DFT results

K2S2O5 [P21/m], -1.5% biaxial strain in the (001) plane by PET-MAD-S 1.6+D3(BJ) (machine-learned potential) => softest optical mode frequency at q = 0 (negative if unstable) 54.80 1/cm
InGa2P3 [I-4m2, #119] by GFN1-xTB (tight binding) => softest optical mode frequency at q = 0 (negative if unstable) 67.18 1/cm
Ga5N2As2Sb [R3m], +2% biaxial strain in the (0001) plane by BEEF-vdW (remark: doubtful: differences from other cells or methods may come from unequal k-meshes, smearings or other settings) => softest optical mode frequency at q = 0 (negative if unstable) 39.31 1/cm
MgSnTe2 [R-3m, #166], P = 1.5 GPa by DFT (PBEsol) => softest optical mode frequency at q = 0 (negative if unstable) 53.01 1/cm
WCuAl [Fmmm, #69] by HSE06 hybrid DFT => softest optical mode frequency at q = 0 (negative if unstable) 103.8 1/cm
IrRhCdPb [F-43m, #216] by PET-OMat-S (machine-learned potential) => softest optical mode frequency at q = 0 (negative if unstable) 93.81 1/cm
zinc-blende BP [F-43m, #216], +1.5% shear, axes [110] and [001] by GFN1-xTB (tight binding) => softest optical mode frequency at q = 0 (negative if unstable) 775.8 1/cm
BaMnZnF6 [P312, #149] by PBEsol+U => softest optical mode frequency at q = 0 (negative if unstable) 47.39 1/cm
Sr2Cu2Ga [Immm, #71] by PET-OMAD-S (machine-learned potential) => softest optical mode frequency at q = 0 (negative if unstable) 90.96 1/cm
KNbS2 [P-6m2, #187] by MACE-MPA-0+D3(BJ) (machine-learned potential) => softest optical mode frequency at q = 0 (negative if unstable) 115.6 1/cm
Rb2P2SO5 [Imm2, #44], using the Cs2P2SO5 cell parameters by DFT (PBEsol) => softest optical mode frequency at q = 0 (negative if unstable) -69.51 1/cm, relative permittivity εr (electronic contribution, averaged over directions) 2.238, mean long-wavelength refractive index 1.496
Ta2Nb3V [R-3m, #166] by DFT (PBEsol) => softest optical mode frequency at q = 0 (negative if unstable) 130.3 1/cm
LaPbSbO6 [P312, #149], (11-20) in-plane biaxial strain of +2%, no out-of-plane cell relaxation by r2SCAN meta-GGA => softest optical mode frequency at q = 0 (negative if unstable) 97.47 1/cm, relative permittivity εr (electronic contribution, averaged over directions) 4.134, mean long-wavelength refractive index 2.033
ordered AlAs0.75Sb0.25 [P-4m2, #115] by DFT (PBEsol) => softest optical mode frequency at q = 0 (negative if unstable) 62.06 1/cm
hcp Al [P63/mmc, #194], uniaxial strain ∥ [0001]: +1.6% by EAM (force field) => softest optical mode frequency at q = 0 (negative if unstable) 126.7 1/cm
B4AlSb3As2 [Imm2] by PET-MAD-S 1.6 (machine-learned potential) => softest optical mode frequency at q = 0 (negative if unstable) 77.68 1/cm
chalcopyrite MgSiAs2 [I-42d], at 0.5 GPa by r2SCAN meta-GGA => softest optical mode frequency at q = 0 (negative if unstable) 84.93 1/cm, relative permittivity εr (electronic contribution, averaged over directions) 8.669, mean long-wavelength refractive index 2.944
RbAcSe2 [P63/mmc, #194], using the RbAcTe2 cell parameters by DFT (PBEsol) => softest optical mode frequency at q = 0 (negative if unstable) 12.54 1/cm, relative permittivity εr (electronic contribution, averaged over directions) 4.691, mean long-wavelength refractive index 2.166, extraordinary minus ordinary refractive index -0.285
Ca2Zn2Al [Immm, #71] by HSE06 hybrid DFT => softest optical mode frequency at q = 0 (negative if unstable) 100.3 1/cm
CaVZnF6 [P312, #149], (0001) in-plane biaxial strain of +3.6%, no out-of-plane cell relaxation by DFT (PBEsol) => softest optical mode frequency at q = 0 (negative if unstable) 120.5 1/cm
MgBi4O8 [P-1, #2], (001) in-plane biaxial strain of +2%, no out-of-plane cell relaxation by DFT (PBEsol) => softest optical mode frequency at q = 0 (negative if unstable) 47.03 1/cm
GaAlS3 [Cc, #9], uniaxial strain ∥ [001]: +0.5% by r2SCAN meta-GGA => softest optical mode frequency at q = 0 (negative if unstable) 83.28 1/cm, relative permittivity εr (electronic contribution, averaged over directions) 4.943, mean long-wavelength refractive index 2.223
Ti2Se3 [R-3c, #167], biaxial ε∥ = +0.5%, (0001) plane by DFT (PBEsol) => softest optical mode frequency at q = 0 (negative if unstable) 85.64 1/cm
NaLuRuH6 [F-43m, #216], +2.25% shear, axes [110] and [001] by r2SCAN meta-GGA => softest optical mode frequency at q = 0 (negative if unstable) 132.8 1/cm, relative permittivity εr (electronic contribution, averaged over directions) 4.979, mean long-wavelength refractive index 2.231